Calculated properties

At the harmonic transition-state theory on optB88-vdW//rev-vdW-DF2 level, the reaction Ru(CH2CHCH2)2(cod)* → Ru(cyclo[CCH2CH2CHCHCH2CH2CH])(CH2CHCH2)2* + H* on Ru(0001) precovered with 7.5 CO per nm² (1.59 nm² cell, cod: 1,5-cyclooctadiene) (remark: the same calculation in rev-vdW-DF2 missed its lab check on clean surfaces' barriers; the barrier may be too high, as the path starts above the reactants' lowest state; may be too fast, as any rise to the separated fragments isn't counted) shows a lg(k_fwd/s⁻¹) at 200 °C of -4.7, a lg(k_fwd/s⁻¹) at 300 °C of -1.6 and a lg(k_fwd/s⁻¹) at 400 °C of 0.5. At the harmonic transition-state theory on optB88-vdW//rev-vdW-DF2 level, AlHI2* → AlI2* + H* over the clean Al-terminated D023-ZrAl3(110) surface (remark: the same calculation in rev-vdW-DF2 missed its lab check on barriers) shows a lg(k_fwd/s⁻¹) at 200 °C of 10.3, a lg(k_fwd/s⁻¹) at 300 °C of 10.9, a lg(k_fwd/s⁻¹) at 400 °C of 11.3, a base-10 logarithm of the per-site reverse rate constant in s⁻¹ at 300 °C and unit coverages of 11.9 and a log10 of the reaction probability per incident gas molecule at 300 °C of 0.0. According to harmonic transition-state theory on RPBE//rev-vdW-DF2, the decomposition of CH3CH(CH3)OH* to CH3C(CH3)OH* + H* over Ir(111) in the presence of coadsorbed cyclopentadienyl (Cp) at 1.9 nm⁻² (1.61 nm² cell) (remark: the layer has a lower arrangement that the search missed; may be too fast, as any rise to the separated fragments isn't counted; the reactant is unbound in this method, so this means little) has a lg(k_fwd/s⁻¹) at 200 °C of 3.4, a lg(k_fwd/s⁻¹) at 300 °C of 5.0 and a lg(k_fwd/s⁻¹) at 400 °C of 6.2. At the harmonic transition-state theory on r2SCAN+rVV10//rev-vdW-DF2 level, the reaction CH3N(CH3)CHCH2* → N(CH3)2* + CH2CH* on Al-terminated NiAl(100) (remark: the same calculation in rev-vdW-DF2 missed its lab check on barriers) shows a lg(k_fwd/s⁻¹) at 200 °C of 4.1, a lg(k_fwd/s⁻¹) at 300 °C of 5.9, a lg(k_fwd/s⁻¹) at 400 °C of 7.2, a base-10 logarithm of the per-site reverse rate constant in s⁻¹ at 300 °C and unit coverages of -0.4 and a log10 of the reaction probability per incident gas molecule at 300 °C of 0.0. According to harmonic transition-state theory on rev-vdW-DF2, the decomposition of CH3CHCH* into CH3CCH* and H* over Ni/Si-terminated NiSi(010) (lattice constants ordered b < a < c) (remark: this method missed its lab check on barriers) has a lg(k_fwd/s⁻¹) at 200 °C of 7.0, a lg(k_fwd/s⁻¹) at 300 °C of 8.1, a lg(k_fwd/s⁻¹) at 400 °C of 8.8 and a base-10 logarithm of the per-site reverse rate constant in s⁻¹ at 300 °C and unit coverages of 6.0. According to harmonic transition-state theory on rev-vdW-DF2, the reaction MoO2(acac)2* → MoO2(acac)* + acac* on Mo(321) precovered with 5.4 Al per nm² (1.67 nm² cell, acac: acetylacetonate) (remark: this method missed its lab check on clean surfaces' barriers; the barrier may be too high, as the path starts above the reactants' lowest state; may be too fast, as any rise to the separated fragments isn't counted) has a lg(k_fwd/s⁻¹) at 200 °C of 3.1, a lg(k_fwd/s⁻¹) at 300 °C of 5.1, a lg(k_fwd/s⁻¹) at 400 °C of 6.6 and a log10 of the reaction probability per incident gas molecule at 300 °C of 0.0. According to harmonic transition-state theory on r2SCAN+rVV10//rev-vdW-DF2, the reaction CH3CH(CH3)OH* → CH3CH(CH3)O* + H* on Rh(111) precovered with 1.9 (Cp) per nm² (1.57 nm² cell) (remark: the same calculation in rev-vdW-DF2 missed its lab check on clean surfaces' barriers; the slab's lower magnetic state isn't used; may be too fast, as any rise to the separated fragments isn't counted) has a lg(k_fwd/s⁻¹) at 200 °C of 8.5, a lg(k_fwd/s⁻¹) at 300 °C of 9.3 and a lg(k_fwd/s⁻¹) at 400 °C of 9.8. At the harmonic transition-state theory on r2SCAN+rVV10//rev-vdW-DF2 level, the reaction SiH3N(CH3)2* → SiH2N(CH3)2* + H* on Si-terminated PtSi(011) (axes b < a < c) precovered with 3.8 CH2CHCH2 per nm² (1.58 nm² cell) (remark: the same calculation in rev-vdW-DF2 missed its lab check on clean surfaces' barriers; may be too fast, as any rise to the separated fragments isn't counted) shows a lg(k_fwd/s⁻¹) at 200 °C of 6.6, a lg(k_fwd/s⁻¹) at 300 °C of 7.1 and a lg(k_fwd/s⁻¹) at 400 °C of 7.5.